First-principles data

| formula | symmetry | system | functional | remark | result |
|---|---|---|---|---|---|
| GeSi3 | P-4m2 | Sr_{Si} center, ordered alloy, Wyckoff position 2g with 2 Si and 2 Ge neighbors at an average distance of 2.38 Å | DD-RSH-CAM | a charge may not be stable; may be too deep; this method missed its lab check | transition level above valence band (-1/-2) 0.86 eV; transition level below conduction band (-1/-2) 0.03 eV |
| gas-phase dissociation InMe2(SMe) → InMe(SMe) + CH3 | - | - | CCSD(T)//ωB97X-D3(BJ) | not checked against measurements | bond dissociation energy at 0 K 2.68 eV |
| Si(100)-(2×1) slab fully F-capped at the dimers, one F per dimer atom | - | etch step F2(g) → F (on a further Si and a further Si) + F (on a further Si), with the surface's Si-Si parted (the first reaction of F2 near the Ge-Si back bond of (*Si)GeF3; once the site has reacted with 2 F2; Ge in place of the reacting Si atom), 1.18 nm² supercell | RPBE//r²SCAN+rVV10 | r2SCAN+rVV10 missed its lab check on barriers; another bond may react more easily; the saddle may be that of another motion | activation barrier (from the adsorbed state) 0.18 eV; transition-state energy (relative to the separated reactants) 0.32 eV; reverse barrier 4.99 eV; overall barrier (largest rise from any state to a later one) 0.32 eV |
| wurtzite AlN with Mg on 16.7% of the cation sites and Si on 16.7% of the cation sites | - | (0001) film at 0% biaxial strain, one quasi-random Al32Mg8Si8N48 cell | r2SCAN | not checked against measurements | static permittivity perpendicular to c (at fixed strain) 8.11; static permittivity along c (at fixed strain) 9.41 |
| tungsten | Im-3m | W-site Mg impurity at the screw dislocation (b = 1/2⟨111⟩), b = 1/2⟨111⟩, line direction ⟨111⟩, defect spacing of 8.2 Å along the line | RPBE on PBEsol geometries | the same calculation in r2SCAN missed its lab check | binding energy to the dislocation (positive if they attract) 0.43 eV |
| the reaction SiI3N(C(CH3)(NCH(CH3)2))(CH(CH3)2)* → iPr-amd* + SiI3* on Ni/Si-terminated NiSi(111) | - | iPr-amd: N,N'-diisopropylacetamidinate | rev-vdW-DF2 | this method missed its lab check; only an estimate, as no saddle converged; the top lies below the separated reactants or products | energy of the transition state relative to the gas-phase reactant -0.75 eV |
| ZnO (P63mc) with Si on 2.08% of the Zn sites (8.8×10²⁰ cm⁻³) | - | periodic array of neutral dopants, at the undoped r2SCAN lattice, no spin-orbit coupling | HSE06 on r²SCAN geometries | this method missed its lab check | rise of the absorption edge (undoped host with as many electrons in rigid bands) 1.632 eV; optical effective mass (undoped host with as many electrons in rigid bands) 0.494 m_e; unscreened plasma energy (undoped host with as many electrons in rigid bands) 2.22 eV |
| CH2CHCH2/Mo(111) | - | - | optB88-vdW//rev-vdW-DF2 | the same calculation in rev-vdW-DF2 missed its lab check | formation energy (against CH4(g) and H2(g)) 1.60 eV |
| the reaction cyclo[CH(SiH2)CHCHCHCH]* → cyclo[CH(SiH)CHCHCHCH]* + H* on Si-terminated NbSi2(10-12) | - | - | harmonic transition-state theory on optB88-vdW//rev-vdW-DF2 | the same calculation in rev-vdW-DF2 missed its lab check on barriers | log10 of the forward rate constant in s⁻¹ (200 °C) 5.1; log10 of the forward rate constant in s⁻¹ (300 °C) 6.6; log10 of the forward rate constant in s⁻¹ (400 °C) 7.6; log10 of the backward rate constant in s⁻¹ (300 °C, per site at unit coverages) 6.7 |
| AlN(0001) with 3/4 ML NH2 and 1/4 ML NH3 on the top-layer Al atoms | - | reaction N-H* + butanal → N-(butanal·H)*, 10 Pa gas pressure, 1.00 nm² cell | transition-state theory on optB88-vdW//r²SCAN+rVV10 | r2SCAN+rVV10 missed its lab check on sticking probabilities; a lower, reacted state exists; the polar slab has an unscreened field | Arrhenius activation energy of the reaction from the adsorbed state (250 °C) 0.73 eV; log10 of the rate constant of the reaction from the adsorbed state in s⁻¹ (250 °C) 3.6; log10 of the reverse rate constant in s⁻¹ (250 °C) 12.7; log10 of the forward rate per site in s⁻¹, ignoring the reverse reaction (250 °C) -3.9 |
| clean Al(111) surface | - | surface Al atom (bonded to 8 Al, and to Mo of the adsorbate; level with the adsorbate-free surface's top heavy atom; one of 2 alike) beside the adsorbed product of the step MoCl5 → MoCl4* + Cl*, surface coverage 0.91 nm⁻² | r²SCAN ΔSCF on r²SCAN+rVV10 geometries | its lab check passed, but had no case like this; the product may have lower forms | core-level Al 2p3/2 binding energy (from the Fermi level, calibrated to one measured line) 72.54 eV; core-level Al 2p3/2 binding-energy shift (relative to the substrate's own line) -0.11 eV; initial-state part of the Al 2p3/2 shift (relative to the substrate's own line) -0.17 eV; final-state (screening) part of the Al 2p3/2 shift (relative to the substrate's own line) 0.06 eV |
| dissociation of adsorbed AlCl2F into adsorbed AlClF and Cl on the Al/Rh-terminated RhAl(110) surface | - | - | RPBE//rev-vdW-DF2 | the saddle has no imaginary mode on a rigid slab | activation barrier from the adsorbed reactant 0.23 eV; energy of the transition state relative to the gas-phase reactant -0.92 eV |